Simulation summary

crystal & space group & system & functional & result \\
\hline
intermetallic Al$_3$Sc & Pm$\bar{3}$m, no. 221 & interstitial F (F$_\text{i}$) diffusion, at the top of the highest barrier on the 3D diffusion pathway, 3 Al and 2 Sc neighboring F & r2SCAN meta-GGA & d$_{min}$(F-Al) 1.79 Å; d$_{min}$(F-Sc) 2.24 Å; distance between the F atom and the closest Al site of the perfect lattice 1.42 Å; site-to-site distance d for the F jump 1.62 Å \\
interstitial F at the Σ7 (321)[-111] symmetric tilt grain boundary in CsCl-type RuAl & - & 3.0 solute atoms/nm² & r2SCAN meta-GGA & closest F-Al approach 1.91 Å; closest F-Ru approach 2.26 Å; Bader charge of the F solute -0.95 e; normal expansion relative to the clean grain boundary 0.30 Å \\